When Va_O-Va_O in alpha-Al2O3 (charge -1, spin 1/2, about Ci symmetry, nucleus: Al with 3 O at 1.88 to 2.06 Å, with the most spin, mean of 2 alike) is calculated with hybrid DFT (HSE06), the aluminum-27 nuclear quadrupole coupling eQV_zz/h is -13.6 MHz, the asymmetry parameter of the electric-field-gradient (EFG) tensor is 0.52, the Voronoi spin population of the atom is 0.186 electrons, the PAW-sphere s spin population of the atom is 0.026 electrons, the net p-electron spin within the atom's projector augmented-wave sphere is 0.055 electrons and the d-projected spin magnetization within the atom's PAW sphere is 0.016 electrons. When C on Al's site in wurtzite AlN in P63mc (charge 0, spin 1/2, about Cs symmetry, nucleus: Al with 4 N at 1.87 to 1.94 Å, 2.76 Å from the atom with the most spin, mean of 2 alike) is calculated with r2SCAN on HSE06 geometries (remark: the sign means little, as η is near 1), the aluminum-27 nuclear quadrupole coupling eQV_zz/h is -3.88 MHz. We ran DD-PBE0 on HSE06 geometries on the point defect Al_Hf in hafnium oxide HfO2 in Pca2_1 (charge 0, spin 1/2, about C1 symmetry, nucleus: Al with 6 O at 1.91 to 2.01 Å, part of the defect, 1.97 Å from the atom with the most spin) (remark: a lower, rearranged state exists; the electron may be partly the host's own) and found that its aluminum-27 nuclear quadrupole coupling eQV_zz/h is 3.18 MHz and its Voronoi spin population of the atom is -0.008 electrons.